Computed values

When SrZrO3 perovskite ((001) film at -2% biaxial strain, space group P21/m, pseudocubic axes a ≤ b) is calculated with DFT (PBEsol) (remark: not checked against measurements), the a is 4.008 Å, the lattice parameter b is 4.008 Å, the unit-cell dimension c is 4.154 Å, the V per formula unit is 66.71 Å³, the mean metal–anion–metal bridging angle between octahedra is 154.1 deg and the largest cell-angle deviation Δθ_max from 90° is 0.4 deg.
We ran DFT (PBEsol) on rock salt ZnO (stress-free) and found that its lattice constant a is 4.264 Å.